Simulation summary

compound; symmetry; functional; electron band mass [m_e]
Hf3SnO8; P2; DFT (r2SCAN); 1.13
monoclinic VAg3O4; C2/c, no. 15; r2SCAN+rVV10, without spin-orbit coupling, over all directions; 1.61